Computed values

r2SCAN gives HfPdGe2 (space group #123) a bulk resistivity × MFP, basal plane of 11.27 10⁻¹⁶ Ω m² and a c-axis resistivity–mean free path product of 6.926 10⁻¹⁶ Ω m².
PBEsol+D3(BJ) predicts that RbHgBiBr6 (space group #149) has an average ε∞ of 3.803, an isotropically averaged refractive index n(λ → ∞) of 1.950 and an optical birefringence (extraordinary minus ordinary) of -0.263.
optB88-vdW gives BaSrPtI (space group P21/m) a D(E) averaged from about 0.2 eV below to about 0.2 eV above EF of 0.389 states/eV per atom.
HSE06 gives BeZn3Te4 (space group #160) (+2.25% shear strain between [1-100] and [0001]) a calculated minimum direct band gap of 2.567 eV.
HSE06+D3(BJ) predicts that Al4O4I3Br (space group #8) has an E_form of -2.11 eV atom⁻¹.
MACE-MPA-0 (machine-learned potential) gives CoNiB2 (space group #38) a K0 of 254 GPa.
WC predicts that TiAgCu (space group I4mm) (on the lattice of ZrAgCu) has a calculated band gap of 0.00 eV.
r2SCAN predicts that Cs2RbBr3 (space group #164) has a softest optical mode frequency at q = 0 (negative if unstable) of 39.32 cm⁻¹.
PBEsol gives Ca3WO6 (space group #12) (+3% uniaxial strain along [100], other dimensions held) an energy relative to the unstrained structure of 7.715 meV per atom and a uniaxial normal stress (compression negative) of 6.160 GPa.
r2SCAN+D3(BJ)-ATM predicts that ScPt2Sn (space group #194) has a D(E) averaged from about 0.2 eV below to about 0.2 eV above EF of 0.390 states/eV per atom.
PBEsol+U+SOC gives Li2MnSnSe4 (space group I-4) a net magnetic moment μ of 0.00 μ_B/atom.
r2SCAN predicts that RhAu2Zn4 (space group #139) has an electron-phonon resistivity at 300 K of 19.1 micro-ohm cm.
MACE-MPA-0 (machine-learned potential) predicts that Cu3VS3Se (space group R3m) has a Hill-averaged shear modulus GH of 26.05 GPa, an E_VRH of 64.47 GPa, a stiffness matrix element C11 of 71.63 GPa, a stiffness matrix element C12 of 21.09 GPa, a stiffness matrix element C13 of 27.48 GPa and a stiffness matrix element C33 of 73.88 GPa.
HSE06 gives Ba3MgO4 (space group #47) a calculated band gap of 3.03 eV.
PBEsol predicts that InGaN2 (space group #115) (+2% biaxial strain in the (100) plane, other dimensions held) has an energy relative to the unstrained structure of 11.90 meV per atom and a mean biaxial stress (tension positive) of 6.962 GPa.
PBEsol predicts that Cs2Li2SeTe (space group P4mm) has a mh* (harmonic average over directions) of 0.800 mₑ, a Hill-averaged shear modulus GH of 11.20 GPa, an E_VRH of 28.01 GPa, a stiffness matrix element C11 of 36.28 GPa and a stiffness matrix element C12 of 8.50 GPa.
r2SCAN predicts that K2TaRuO6 (space group Fm-3m) (remark: not the ground state; doubtful: the cells may be in different spin or electronic states, so their differences needn't come from the stated change) has a cell volume per atom of 12.3 Å³/atom.
r2SCAN predicts that HfTiGe4 (space group #38) (-1.2% biaxial strain in the (001) plane) has an a of 3.665 Å, a length of lattice vector b of 3.679 Å, a unit-cell edge length c of 14.87 Å, a volumetric mass density of 8.561 g/cc, a mean nearest-neighbour (NN) spacing of 2.612 Å and a d_min(Ti–first shell) of 2.670 Å.
GFN1-xTB (tight binding) predicts that Ga3AlPAs3 (space group #38) (-0.75% biaxial strain in the (001) plane) has a softest optical mode frequency at q = 0 (negative if unstable) of 45.28 cm⁻¹.
PBEsol gives SiGeSb (space group #164) (remark: doubtful: it relaxed to a cell whose proportions differ from the given one's by over 8%) a cell volume per atom of 27.9 Å³/atom.
vdW-DF2 gives YAlP2 (space group #156) a cell volume per atom of 27.3 Å³/atom.
optB88-vdW predicts that Sc2As (space group #189) (remark: doubtful: the average over energy may be far from the value at the Fermi level itself, and can even change the other way) has a D(E) averaged from about 0.2 eV below to about 0.2 eV above EF of 1.267 states/eV per atom.
PBEsol gives NaIn2I2Cl (space group #15) a K0 of 19 GPa.
r2SCAN+rVV10 gives Zr2Ru3In (space group #123) (on the lattice of Ta2Ru3In) a calculated band gap of 0.00 eV.